Calculated properties

[the study of a defect in HSE06 (with r2SCAN's lattice and size correction)] CuGaSeS (Cc), Zr on Ga's site: Zr's donor level below the conduction-band bottom, by HSE06 = 0.54 eV, defect's deepest level by HSE06, from the nearer band edge = 0.54 eV